{"compound": "α-cristobalite SiO2 (101) with silanol number αOH = 4.9 nm⁻² (single silanols)", "system": "Se atom (in C5H14OSbSeSi; bonded to Si and Sb) of the adsorbed product of the step O-Sb(OEt)2* + Se(SiMe3)2 → O-Sb(OEt)(Se(SiMe3))* + SiMe3(OEt) (earlier: Sb(OEt)3 binds at O-H and loses OEt as EtOH), θ = 0.61 nm⁻²", "method": "HSE06 ΔSCF on r2SCAN+rVV10 geometries", "remark": "its lab check passed, but had no case like this; its calibration, in a metal, may not carry over; the product may have lower forms; less sure, as electrons probably drifted into a level that the hole pulls down", "Se 3d5/2 BE (vs. E_vac of the adsorbate-free surface, one-point calibration to experiment) [eV]": 59.90}